Calculated properties

compound & space group & method & result \\
\hline
Nb$_3$ZnN & Cmcm & r2SCAN & average volume per atom 14.4 Å³ per atom \\
BaMoSbO$_6$ & P312 & r²SCAN+U & absolute value of the spin moment μ$_S$ at the Mo site (SOC included) 0.56 μB \\
Y$_6$PtSe$_5$ & C2/m & r2SCAN & shear modulus 44.5 GPa; modulus of elasticity 109 GPa; Poisson ratio 0.23; calculated density 6.34 g/cc; bulk modulus (K) 66.5 GPa; A$_U$ 0.59 \\
Ba2La3Te6 & C2/m & r²SCAN+rVV10 & ΔE$_f$ -1.92 eV/atom \\